Simulation summary

Crystal	Space group	Method	Calculated density [g/cm3]	Average nearest-neighbor distance [Å]	Lattice parameter along the a axis [Å]	Lattice parameter c [Å]	Mean bond length between the Ag site and its 3 nearest neighbours [Å]
AgAs	P-3m1	r²SCAN	6.860	2.451	4.225	5.723	2.606